DFT results

amorphous phase of In-Ga-Zn-O with 1:2:1 cation stoichiometry, O vacancy holding one H (charge 0; as H on metal; the missing O was bonded to 1 In, 1 Ga and 1 Zn; nearest metals Ga at 1.8 Å, Zn at 2.2 Å, In at 2.5 Å, Zn at 3.2 Å and Ga at 3.2 Å)
functional: HSE06 hybrid DFT
remark: not checked against measurements; a learned potential made the glass
relative energy E_rel (zero at the mean of the two neighboring charge states, positive for a never-stable form): 0.69 eV

In-Ga-O in the amorphous phase (In:Ga at. ratio 1:2), O vacancy holding one H (charge 0; as H on metal; the missing O was bonded to 1 In and 2 Ga; nearest metals Ga at 1.8 Å, In at 2.2 Å, Ga at 2.3 Å, Ga at 3.3 Å and Ga at 3.7 Å)
functional: HSE06 hybrid DFT
remark: not checked against measurements; a learned potential made the glass
relative energy E_rel (zero at the mean of the two neighboring charge states, positive for a never-stable form): 1.24 eV

amorphous In-Ga-Zn oxide (In:Ga:Zn = 10:1:1), O vacancy (charge +1; the missing O was bonded to 3 In and 1 Ga; nearest metals Ga at 1.9 Å, In at 2.3 Å, In at 2.5 Å, In at 2.8 Å and In at 3.5 Å)
functional: HSE06 hybrid DFT
remark: not checked against measurements; a learned potential made the glass
relative energy E_rel (zero at the mean of the two neighboring charge states, positive for a never-stable form): 1.66 eV

InGaZnO4 (amorphous, quench rate = 3 K/ps), interstitial H (charge 0; as H on metal; nearest metals Zn at 1.8 Å, Ga at 2.1 Å, Ga at 2.4 Å, Ga at 2.6 Å and Ga at 3.3 Å)
functional: HSE06 hybrid DFT
remark: not checked against measurements; a learned potential made the glass; the structure isn't a minimum in HSE06
energy relative to the mean of the two neighbouring charge states, positive if this form is never stable, counting only the hydride at -1: 2.33 eV

amorphous phase of In-Ga-Zn-O with 2:1:2 cation stoichiometry, O vacancy (charge +1; the missing O was bonded to 2 Ga and 1 Zn; nearest metals Ga at 1.6 Å, Zn at 2.2 Å, Ga at 2.7 Å, Zn at 2.9 Å and Ga at 3.4 Å)
functional: HSE06 hybrid DFT
remark: not checked against measurements; a learned potential made the glass
relative energy E_rel (zero at the mean of the two neighboring charge states, positive for a never-stable form): 1.09 eV